Simulation summary

Within RPBE//r2SCAN+rVV10, the removal of one surface atom as AlBr3(g) on AlN(0001) with a mixed termination of 75% Al–OH and 25% Al–H₂O, after Br replaces 9.0 × 10¹⁴ OH per cm² (1.00 nm² cell) (remark: not checked against measurements; a rebuilt layer, which a real surface needn't reach; an upper bound; the polar slab has an unscreened field; the starting surface has a lower form) is found to have an E_removal (easiest site found, any ligands from the surface) of 0.80 eV. the sublimation 1/4 Cu4(C6H6F9O3P)4(O2CCF3)4(s) → CuC8F12H6O5P(g) (C6H6F9O3P has SMILES FC(F)(F)COP(OCC(F)(F)F)OCC(F)(F)F) (molecular crystal, space group C2/c, 2 formula units per primitive cell, an ordered model of a disordered crystal) was studied in r2SCAN-D4//rev-vdW-DF2 (remark: the same calculation in rev-vdW-DF2 missed its lab check on differences between like compounds), where its ΔE_sub (static, no vibrations) equals 171.5 kJ mol⁻¹ and its sublimation enthalpy at 298 K from the static energy with a −2RT correction equals 166.6 kJ mol⁻¹. Within r²SCAN, an O atom (bonded to 2 In and 1 Zn at 1.92 to 2.21 Å) in amorphous 2:1:2 indium-gallium-zinc oxide (defect-free, quenched sample 5) (remark: such values missed their lab check; a learned potential made the glass) is found to have a C_Q (e²qQ/h) of ¹⁷O of 2.28 MHz and an electric field gradient asymmetry parameter of 0.82. Within r2SCAN+rVV10//rev-vdW-DF2, the reaction MoCp2Cl2* → MoCp2Cl* + Cl* on Mo(110) (remark: this method puts whole depositions too far uphill; an adsorbate's ring lies on the surface, and has nearly left its metal) is found to have a ΔEr (each adsorbed species calculated separately) of -3.46 eV. Within transition-state theory on HSE06-D3(BJ)//r2SCAN+rVV10, the ligand transfer Cl* + BBr3 → Br* + BClBr2, which hands Br to a top Cu atom (originally bonded to 3 Cl) on (110) CuCl (1.60 nm² cell) (remark: r2SCAN+rVV10 missed its lab check on barriers; the whole slab distorted, so it may not be the real surface) is found to have a log10 r (r in s⁻¹ per free site) from the gas phase at 1 Torr, 150 °C of -1.1, a log10 r (r in s⁻¹ per free site) from the gas phase at 1 Torr, 250 °C of -0.9, a log10 r (r in s⁻¹ per free site) from the gas phase at 1 Torr, 350 °C of -0.7, a log10(k/s⁻¹) from the adsorbed state at 150 °C of 2.7, a log10(k/s⁻¹) from the adsorbed state at 250 °C of 4.4 and a log10(k/s⁻¹) from the adsorbed state at 350 °C of 5.5. The (La_Al + La_Al) complex in alpha-Al₂O₃ (R3̄c) (charge -1, spin 1/2, about C1 symmetry, nucleus: O with 3 Al at 1.81 to 2.01 Å and 1 La at 2.45 Å, 2.45 Å from the atom with the most spin) was studied in DD-PBE0 on HSE06 geometries, where its ¹⁷O hyperfine coupling (Axx + Ayy + Azz)/3 equals -55.8 MHz, its anisotropic ¹⁷O hyperfine coupling constant b (A∥ = a + 2b) equals -3.57 MHz, its eQV_zz/h at the ¹⁷O nucleus equals 3.74 MHz and its Voronoi atomic spin population ρ equals 0.067 electrons. Within B3LYP-D4/C-PCM, SiGe etching by aqueous HF₂⁻ plus NH₄⁺ (cluster GeH₂(OH)-SiH₃, Ge-Si bond broken) (3 further explicit waters, etchant at 1 mol/L, its parts already together, direct path with no adduct) (remark: this method missed its lab check; ωB97M-V's barriers for Ge and SiGe are far above those from measured etch rates) is found to have a free-energy increase ΔG at 25 °C between the two states identified by ωB97M-V as setting the barrier of 164.8 kJ mol⁻¹. the aqueous SiF₃-OSi(OH)₃ + HF reaction (Si–O cleavage, SiO₂ cluster model) (6 further explicit waters, etchant at 1 mol/L, associative path) was studied in ωB97M-V/SMD//B3LYP-D4 (remark: this method missed its lab check), where its electronic energy of the adduct (third intermediate) referenced to the infinitely separated reactants equals -105.9 kJ mol⁻¹, its electronic energy of the fourth transition state relative to the separated reactants (Si-O breaks and H transfer) equals -75.7 kJ/mol and its ΔE_elec of the product complex vs. separated reactants equals -86.5 kJ mol⁻¹.